Simulation summary

Crystal, Symmetry, Method, Remark, ΔHf [eV atom⁻¹]
LiLa2O3H, Immm, WC, -, -2.70
TiNiB, Cmcm, DFT (PBEsol), -, -0.74
InSc3O6, R-3, DFT (r2SCAN), -, -3.25
AuCu3In2, Amm2, DFT (r2SCAN), -, -0.02
Ba2GaBiO6, Fm-3m, PBEsol+D3(BJ), doubtful: it includes the strain energy of another functional's geometry, -2.13
Cs4H4TeS3, Cm, r²SCAN+D3(BJ), -, -0.78
AgHg2InSe4, Cm, PET-OMat-S (machine-learned potential), -, -0.30
niobium indium carbide, R-3m, DFT (r2SCAN), -, -0.50
Sr5Se4Te, Immm, DFT (PBEsol), -, -2.00
HfAuAl, F-43m, DFT (r2SCAN), -, -0.62
MgSc2Ga, P4/mmm, hybrid DFT (HSE06), -, -0.37
K2AcLaSe4, P2/m, DFT (PBEsol), -, -1.79